When SnSSe in Ima2 (Ima2 order with 71% unlike pairs) is calculated with PBEsol+D3(BJ), the volume is 27.3 A^3/atom. When VZr2S3Se3 in R3 is calculated with rev-vdW-DF2, the mean density of states in a window of roughly ±0.2 eV centred on EF is 0.521 states/eV per atom, the degree of spin polarisation around EF is 87.87 % and the highest spin moment of any atom is 1.111 Bohr magnetons. When TaNi6Cd in P4/mmm ((001) biaxial strain, ε∥ = -3%, ε⊥ = 0) is calculated with r²SCAN, the mean NN distance is 2.510 Å, the minimum first-shell coordination distance d_min of Ni is 2.509 Å and the longest Ni–X distance (X = first-shell neighbor) is 2.587 Å. We ran rVV10 on CF3I in Cmce (remark: doubtful: this method may have relaxed the cell to another structure than the given one) and found that its me* is 5.25 m0. We ran HSE06 on YSe2 in Immm and found that its calculated band gap is 1.06 eV. When CdSn2ZnO4 in Cmmm is calculated with SevenNet-0 (machine-learned potential), the formation enthalpy is -0.95 eV atom⁻¹. When Ti2VPtN in P4/mmm (ε_biax = -1.5% in the (110) plane) is calculated with PBEsol, the calculated band gap is 0.00 eV. When CrRh4CuAl2 in P4/mmm is calculated with LDA, the mean density of states in a window of roughly ±0.2 eV centred on EF is 0.645 states/eV per atom, the degree of spin polarisation around EF is 62.14 % and the highest spin moment of any atom is 2.019 Bohr magnetons.